Simulation summary

[transition-state theory on HSE06-D3(BJ)//r2SCAN+rVV10] OH-terminated amorphous SiO2 (4.1 OH nm⁻²), reaction O-[C3H9Si]* + Mn(iPr-amd)2 → O-Mn(iPr-amd)* + [C3H9Si]iPr-amd (Mn(iPr-amd)2 = bis(N,N'-diisopropylacetamidinato)manganese) at a full inhibitor layer of (dimethylamino)trimethylsilane (bound by SiMe3(NMe2) + H* → SiC3H9* + C2H7N; 2.8 per nm²), less one molecule per cell,, 1.45 nm² cell, gas at 10 Pa (remark: not checked against measurements; a higher saddle may lie on the way; an unconfirmed saddle; crowded by its periodic images; one patch of a glass that a learned potential made; the slab has a lower form; with estimated vibrations): log10 of the net rate per site in s⁻¹ at 150 °C, for this reaction in the absence of competing ones = -33.0, log10 of the net rate per site in s⁻¹ at 250 °C, for this reaction in the absence of competing ones = -27.8, log10 of the net rate per site in s⁻¹ at 350 °C, for this reaction in the absence of competing ones = -24.3
[transition-state theory on optB88-vdW//r2SCAN+rVV10] amorphous HfO2 with 6.7 OH per nm², reaction [C4H9S]* + HfCpCl3 → Cl* + [C4H9S]Hf(C5H5)Cl2 (HfCpCl3 = trichloro(cyclopentadienyl)hafnium) at a full inhibitor layer of butanethiol (bound by BuSH + OH* → C4H9S* + H2O; 3.3 per nm²), 1.19 nm² cell, gas at 10 Pa (remark: not checked against measurements; from a constrained structure, not a true saddle; in the adsorbed product the ligand only bridges to the surface; one patch of a glass that a learned potential made; the constraint may raise the top; the products lie above the transition state; with estimated vibrations): log10 of the net rate per site in s⁻¹ at 150 °C, for this reaction in the absence of competing ones = -1.3, log10 of the net rate per site in s⁻¹ at 250 °C, for this reaction in the absence of competing ones = 1.2, log10 of the net rate per site in s⁻¹ at 350 °C, for this reaction in the absence of competing ones = 0.8
[transition-state theory on rev-vdW-DF2//r2SCAN+rVV10] model Ru native oxide: disordered RuO2 overlayer on Ru(0001), 3.8 OH per nm², reaction O-H* + hexyne → O-(hexyne·H)* (hexyne = 3-hexyne), 1.57 nm² cell, gas at 10 Pa (remark: this method missed its lab check on sticking probabilities; a structure isn't fully relaxed; its electronic state is in doubt; one patch of a glass that a learned potential made; other bonds change too; the path was followed in a higher electronic state; the product can fall back, so it assumes a further step that takes 1 s; with estimated vibrations): log10 of the net rate per site in s⁻¹ at 150 °C, for this reaction in the absence of competing ones = -6.3, log10 of the net rate per site in s⁻¹ at 250 °C, for this reaction in the absence of competing ones = -5.3, log10 of the net rate per site in s⁻¹ at 350 °C, for this reaction in the absence of competing ones = -4.7, log10 of the net rate per site in s⁻¹ at 450 °C, for this reaction in the absence of competing ones = -5.8
[transition-state theory on HSE06-D3(BJ)//r2SCAN+rVV10] hydroxylated wurtzite ZnO(0001), with 5.6 bridging OH per nm², reaction O-[C3H9Si]* + HfCl4 → O-HfCl3* + [C3H9Si]Cl at a full inhibitor layer of (dimethylamino)trimethylsilane (bound by SiMe3(NMe2) + H* → SiC3H9* + C2H7N; 2.8 per nm²), 1.44 nm² cell, gas at 10 Pa (remark: not checked against measurements; from a constrained structure, not a true saddle; the polar slab has an unscreened field; the top may be a constrained point on the way into the layer; with estimated vibrations): log10 of the net rate per site in s⁻¹ at 150 °C, for this reaction in the absence of competing ones = -2.4, log10 of the net rate per site in s⁻¹ at 250 °C, for this reaction in the absence of competing ones = -2.0, log10 of the net rate per site in s⁻¹ at 350 °C, for this reaction in the absence of competing ones = -1.8
[transition-state theory on rev-vdW-DF2//r2SCAN+rVV10] bare W(110), reaction Si(OH)(OtBu)3 → Si(OtBu)3* + OH* (Si(OH)(OtBu)3 = tris(tert-butoxy)(hydroxy)silane) at a full inhibitor layer of (dimethylamino)trimethylsilane (bound by SiMe3(NMe2) → SiC5H14N* + ½ H2; 2.0 per nm²), less one molecule per cell,, 1.48 nm² cell, gas at 10 Pa (remark: not checked against measurements; the product can fall back, so it assumes a further step that takes 1 s; with estimated vibrations): log10 of the net rate per site in s⁻¹ at 150 °C, for this reaction in the absence of competing ones = -6.3, log10 of the net rate per site in s⁻¹ at 250 °C, for this reaction in the absence of competing ones = -8.1, log10 of the net rate per site in s⁻¹ at 350 °C, for this reaction in the absence of competing ones = -9.5
[transition-state theory on HSE06-D3(BJ)//r2SCAN+rVV10] hexagonal La2O3(0001) surface with a hydroxyl density of 10.0 OH/nm², reaction [C6H5N]H* + Hf(NMe2)4 → [C6H5N]Hf(NMe2)3* + HNMe2 (Hf(NMe2)4 = tetrakis(dimethylamido)hafnium) at a full inhibitor layer of aniline (bound by aniline + OH* → C6H6N* + H2O; 3.3 per nm²), less one molecule per cell,, 1.20 nm² cell, gas at 10 Pa (remark: not checked against measurements; the slab has a lower form; the surface has many forms, and lower ones may exist; with estimated vibrations): log10 of the net rate per site in s⁻¹ at 150 °C, for this reaction in the absence of competing ones = -8.1, log10 of the net rate per site in s⁻¹ at 250 °C, for this reaction in the absence of competing ones = -7.4, log10 of the net rate per site in s⁻¹ at 350 °C, for this reaction in the absence of competing ones = -7.3
[transition-state theory on r2SCAN+rVV10] amorphous Al2O3 with 7.2 OH per nm², reaction O-[C6H12BO2]* + MoCl5 → O-MoCl4* + [C6H12BO2]Cl at a full inhibitor layer of pinacolborane (bound by HBpin + H* → BC6H12O2* + H2; 2.7 per nm²), less one molecule per cell,, 1.11 nm² cell, gas at 10 Pa (remark: not checked against measurements; an unconfirmed saddle; one patch of a glass that a learned potential made; the slab has a lower form; with estimated vibrations): log10 of the net rate per site in s⁻¹ at 250 °C, for this reaction in the absence of competing ones = 1.2, log10 of the net rate per site in s⁻¹ at 400 °C, for this reaction in the absence of competing ones = 0.6, log10 of the net rate per site in s⁻¹ at 550 °C, for this reaction in the absence of competing ones = 0.3
[transition-state theory on optB88-vdW//r2SCAN+rVV10] Co (0001), bare, reaction Ru(tmm)(CO)3 → Ru(tmm)(CO)2* + CO* (Ru(tmm)(CO)3 = tricarbonyl(trimethylenemethane)ruthenium) at a full inhibitor layer of butylphosphonic acid (bound by BuPO3H2 → PC4H10O3* + ½ H2; 5.4 per nm²), 1.47 nm² cell, gas at 10 Pa (remark: not checked against measurements; a surface atom is drawn up, over an unknown barrier; from a constrained structure, not a true saddle; the final products' energy is unknown; with estimated vibrations): log10 of the net rate per site in s⁻¹ at 150 °C, for this reaction in the absence of competing ones = -47.3, log10 of the net rate per site in s⁻¹ at 250 °C, for this reaction in the absence of competing ones = -38.5, log10 of the net rate per site in s⁻¹ at 350 °C, for this reaction in the absence of competing ones = -32.5
[transition-state theory on rev-vdW-DF2//r2SCAN+rVV10] clean NiAl(110) surface, reaction HfCp(NMe2)3 → C11H22HfN3* + H* (by C-H scission; HfCp(NMe2)3 = (cyclopentadienyl)tris(dimethylamido)hafnium), 0.92 nm² cell, gas at 10 Pa (remark: this method missed its lab check on sticking probabilities; assumes that the H is carried off; crowded by its periodic images): log10 of the net rate per site in s⁻¹ at 150 °C, for this reaction in the absence of competing ones = -3.7, log10 of the net rate per site in s⁻¹ at 250 °C, for this reaction in the absence of competing ones = -3.7, log10 of the net rate per site in s⁻¹ at 350 °C, for this reaction in the absence of competing ones = -3.8, log10 of the net rate per site in s⁻¹ at 450 °C, for this reaction in the absence of competing ones = -3.8
[transition-state theory on r2SCAN+rVV10] Mo (110), bare, reaction InCp → C5H4In* + H* (by C-H scission; InCp = (cyclopentadienyl)indium) at a full inhibitor layer of aniline (bound by aniline → C6H6N* + ½ H2; 2.6 per nm²), 1.54 nm² cell, gas at 10 Pa (remark: not checked against measurements; an unconfirmed saddle; assumes that the H is carried off; the inhibitors move aside, over an unknown barrier; with estimated vibrations): log10 of the net rate per site in s⁻¹ at 150 °C, for this reaction in the absence of competing ones = -18.0, log10 of the net rate per site in s⁻¹ at 250 °C, for this reaction in the absence of competing ones = -14.6, log10 of the net rate per site in s⁻¹ at 350 °C, for this reaction in the absence of competing ones = -12.2
[transition-state theory on optB88-vdW//r2SCAN+rVV10] clean TiN(100) surface, reaction Mo(CO)6 → Mo(CO)5* + CO* at a full inhibitor layer of methanethiol (bound by MeSH → CH3S* + ½ H2; 6.2 per nm²), less one molecule per cell,, 1.78 nm² cell, gas at 10 Pa (remark: not checked against measurements; the product can fall back, so it assumes a further step that takes 1 s; with estimated vibrations): log10 of the net rate per site in s⁻¹ at 150 °C, for this reaction in the absence of competing ones = -18.5, log10 of the net rate per site in s⁻¹ at 250 °C, for this reaction in the absence of competing ones = -18.0, log10 of the net rate per site in s⁻¹ at 350 °C, for this reaction in the absence of competing ones = -17.6
[transition-state theory on rev-vdW-DF2//r2SCAN+rVV10] Cu (100), bare, reaction [C4H9S]* + HfCl4 → Cl* + [C4H9S]HfCl3 at a full inhibitor layer of butanethiol (bound by BuSH → C4H9S* + ½ H2; 5.9 per nm²), less one molecule per cell,, 1.01 nm² cell, gas at 10 Pa (remark: not checked against measurements; from a constrained structure, not a true saddle; the reference layer relaxed to a lower form; the top may be a constrained point on the way into the layer; with estimated vibrations): log10 of the net rate per site in s⁻¹ at 150 °C, for this reaction in the absence of competing ones = -6.8, log10 of the net rate per site in s⁻¹ at 250 °C, for this reaction in the absence of competing ones = -5.4, log10 of the net rate per site in s⁻¹ at 350 °C, for this reaction in the absence of competing ones = -4.4
[transition-state theory on rev-vdW-DF2//r2SCAN+rVV10] Ru (0001), bare, reaction HfCl4 → HfCl3* + Cl* at a full inhibitor layer of (dimethylamino)dimethyl(octyl)silane (bound by SiMe2(nOct)(NMe2) → SiC12H28N* + ½ H2; 1.9 per nm²), less one molecule per cell,, 1.57 nm² cell, gas at 10 Pa (remark: not checked against measurements; from a constrained structure, not a true saddle; the inhibitors move aside, over an unknown barrier; the rate leaves out the wait in a deeper state, so may be far too fast; the reference layer relaxed to a lower form; the top may be a constrained point on the way into the layer; with estimated vibrations): log10 of the net rate per site in s⁻¹ at 150 °C, for this reaction in the absence of competing ones = 4.1, log10 of the net rate per site in s⁻¹ at 250 °C, for this reaction in the absence of competing ones = 4.0, log10 of the net rate per site in s⁻¹ at 350 °C, for this reaction in the absence of competing ones = 3.7
[transition-state theory on ωB97M-V//r2SCAN+rVV10] dimerized Ge(100)-(2×1) surface saturated with one H atom per dimer atom, reaction Ge-H* + Hf(NMe2)4 → Ge-Hf(NMe2)3* + HNMe2 (Hf(NMe2)4 = tetrakis(dimethylamido)hafnium), 1.28 nm² cell, gas at 10 Pa (remark: r2SCAN+rVV10 missed its lab check on sticking probabilities): log10 of the net rate per site in s⁻¹ at 150 °C, for this reaction in the absence of competing ones = -0.2, log10 of the net rate per site in s⁻¹ at 250 °C, for this reaction in the absence of competing ones = -0.6, log10 of the net rate per site in s⁻¹ at 350 °C, for this reaction in the absence of competing ones = -0.9, log10 of the net rate per site in s⁻¹ at 450 °C, for this reaction in the absence of competing ones = -1.1
[transition-state theory on HSE06-D3(BJ)//r2SCAN+rVV10] OH-terminated 4H-SiC(0001) (one OH per surface Si atom), reaction Ru(PhEt)(Et-chd) → Ru(PhEt)* + Et-chd (with further changes of bonds; Ru(PhEt)(Et-chd) = (1-ethyl-1,4-cyclohexadiene)(ethylbenzene)ruthenium), 0.98 nm² cell, gas at 10 Pa (remark: r2SCAN+rVV10 missed its lab check on sticking probabilities; a lower path may exist; crowded by its periodic images; from a constrained structure, not a true saddle; on the hexagonally stacked one of this polytype's two terraces; other bonds change too; with estimated vibrations): log10 of the net rate per site in s⁻¹ at 150 °C, for this reaction in the absence of competing ones = -23.3, log10 of the net rate per site in s⁻¹ at 250 °C, for this reaction in the absence of competing ones = -19.1, log10 of the net rate per site in s⁻¹ at 350 °C, for this reaction in the absence of competing ones = -16.2, log10 of the net rate per site in s⁻¹ at 450 °C, for this reaction in the absence of competing ones = -14.1
[transition-state theory on HSE06-D3(BJ)//r2SCAN+rVV10] Cu2O(100) with a bridging OH density of 5.6 nm⁻², as a model of the native oxide on Cu, reaction O-H* + HfCl4 → O-HfCl3* + HCl at a full inhibitor layer of bis(dimethylamino)dimethylsilane (bound by SiMe2(NMe2)2 + H* → SiC4H12N* + C2H7N; 1.4 per nm²), less one molecule per cell,, 1.43 nm² cell, gas at 10 Pa (remark: not checked against measurements; from a constrained structure, not a true saddle; the true top may be higher; with estimated vibrations): log10 of the net rate per site in s⁻¹ at 150 °C, for this reaction in the absence of competing ones = 4.0, log10 of the net rate per site in s⁻¹ at 250 °C, for this reaction in the absence of competing ones = 4.1, log10 of the net rate per site in s⁻¹ at 350 °C, for this reaction in the absence of competing ones = 4.1
[transition-state theory on optB88-vdW//r2SCAN+rVV10] amorphous Si3N4 surface with 4.3 NH2 nm⁻² and 4.3 NH nm⁻², reaction [C9H21NO3Si]H* + Hf(NMe2)4 → [C9H21NO3Si]Hf(NMe2)3* + HNMe2 (Hf(NMe2)4 = tetrakis(dimethylamido)hafnium) at a full inhibitor layer of (3-aminopropyl)triethoxysilane (bound by APTES → SiC9H22NO3* + H*; 1.7 per nm²), less one molecule per cell,, 1.16 nm² cell, gas at 10 Pa (remark: not checked against measurements; its edge-sharing tetrahedra may be unusually reactive; one patch of a glass that a learned potential made; the slab has a lower form; with estimated vibrations): log10 of the net rate per site in s⁻¹ at 150 °C, for this reaction in the absence of competing ones = -12.4, log10 of the net rate per site in s⁻¹ at 250 °C, for this reaction in the absence of competing ones = -11.6, log10 of the net rate per site in s⁻¹ at 350 °C, for this reaction in the absence of competing ones = -11.0
[transition-state theory on r2SCAN+rVV10] amorphous MoO3 with 4.1 OH per nm² (a model of molybdenum's native oxide), carrying the product of O-H* + Ru(acac)3 → O-Ru(acac)2* + Hacac, reaction Ru(acac)2* + H2 → RuH(acac)* + Hacac, 1.46 nm² cell, gas at 10 Pa (remark: not checked against measurements; one patch of a glass that a learned potential made; the precursor's own reaction is doubtful): log10 of the net rate per site in s⁻¹ at 150 °C, for this reaction in the absence of competing ones = -14.6, log10 of the net rate per site in s⁻¹ at 250 °C, for this reaction in the absence of competing ones = -12.5, log10 of the net rate per site in s⁻¹ at 350 °C, for this reaction in the absence of competing ones = -9.7, log10 of the net rate per site in s⁻¹ at 450 °C, for this reaction in the absence of competing ones = -7.7
[transition-state theory on r2SCAN+rVV10] pristine cubic TaN(100), distorted, reaction HfCp2Cl2 → C10H9Cl2Hf* + H* (by C-H scission, with the H going to the surface's N; HfCp2Cl2 = dichlorobis(cyclopentadienyl)hafnium), 1.54 nm² cell, gas at 10 Pa (remark: this method missed its lab check on sticking probabilities; a structure isn't fully relaxed; its electronic state is in doubt; the ideal slab's distortion is peculiar to this cell; the product can fall back, so it assumes a further step that takes 1 s; with estimated vibrations): log10 of the net rate per site in s⁻¹ at 150 °C, for this reaction in the absence of competing ones = -3.2, log10 of the net rate per site in s⁻¹ at 250 °C, for this reaction in the absence of competing ones = -2.6, log10 of the net rate per site in s⁻¹ at 350 °C, for this reaction in the absence of competing ones = -2.2, log10 of the net rate per site in s⁻¹ at 450 °C, for this reaction in the absence of competing ones = -1.9
[transition-state theory on ωB97M-V//r2SCAN+rVV10] OH-terminated amorphous TiO2 (4.1 OH nm⁻²), reaction O-[C3H9Si]* + TiCl4 → O-TiCl3* + [C3H9Si]Cl at a full inhibitor layer of (dimethylamino)trimethylsilane (bound by SiMe3(NMe2) + H* → SiC3H9* + C2H7N; 3.4 per nm²), less one molecule per cell,, 1.46 nm² cell, gas at 10 Pa (remark: not checked against measurements; one patch of a glass that a learned potential made; with estimated vibrations): log10 of the net rate per site in s⁻¹ at 150 °C, for this reaction in the absence of competing ones = -3.4, log10 of the net rate per site in s⁻¹ at 250 °C, for this reaction in the absence of competing ones = -2.6, log10 of the net rate per site in s⁻¹ at 350 °C, for this reaction in the absence of competing ones = -2.3
[transition-state theory on r2SCAN+rVV10] wurtzite CoO(0001) with 5.7 bridging OH per nm² (a model of cobalt's native oxide), reaction [C4H9O3P]H* + MoO2Cl2 → [C4H9O3P]MoOCl2(OH)* at a full inhibitor layer of butylphosphonic acid (bound by BuPO3H2 → PC4H10O3* + H*; 2.8 per nm²), 1.40 nm² cell, gas at 10 Pa (remark: not checked against measurements; a chelated product may be lower; its electronic state is in doubt; the product can fall back, so it assumes a further step that takes 1 s; with estimated vibrations): log10 of the net rate per site in s⁻¹ at 250 °C, for this reaction in the absence of competing ones = -2.9, log10 of the net rate per site in s⁻¹ at 400 °C, for this reaction in the absence of competing ones = -5.1, log10 of the net rate per site in s⁻¹ at 550 °C, for this reaction in the absence of competing ones = -6.4